Calculated properties

amorphous 3:1:2 indium-gallium-zinc oxide, H atom (neighbours In at 1.79 Å (which has 4 O), Zn at 2.12 Å (4 O); nearest O at 2.37 and 2.58 Å) at an O vacancy with one H 2.7 Å away (charge 0; as H on metal; the missing O was bonded to 1 In, 1 Ga and 2 Zn; the metals nearest to the vacant site are Ga at 1.7 Å, In at 2.0 Å, Zn at 2.8 Å, Zn at 3.0 Å and Zn at 3.0 Å) by LAK on r²SCAN geometries (remark: a learned potential made the glass; it may ionize in a larger cell; this form is never the stable one in HSE06) → integrated s spin density within the atom's PAW sphere 0.026 electrons
amorphous 3:1:1 indium-gallium-zinc oxide, O atom (bonded to 2 In and 1 Zn; 3.47 Å from the defect) at an O vacancy with one H 3.6 Å away (charge -1; as H on metal; the missing O was bonded to 2 In and 1 Zn; the metals nearest to the vacant site are In at 1.6 Å, In at 2.1 Å, In at 2.2 Å, Zn at 2.6 Å and Zn at 3.1 Å) by r²SCAN (remark: such values missed their lab check; a learned potential made the glass; it may ionize in a larger cell; metals trap two of the electrons, and in HSE06 such forms are almost never as stable as charge +1; the sign means little, as η is near 1) → ¹⁷O quadrupole coupling constant (C_Q) 3.58 MHz, η$_Q$ 0.92